Simulation summary

## orthorhombic Ba-In-Ga compound BaIn4Ga (Cmcm)
DFT-r2SCAN results
optical dielectric constant (real part, 633 nm): -17
imaginary relative permittivity (2nk) at 633 nm: 23